Calculated properties

| compound | space group | theory | average volume per atom [A^3/atom] |
|---|---|---|---|
| MgHgSi2Sb4 | I-4 | DFT-r2SCAN | 30 |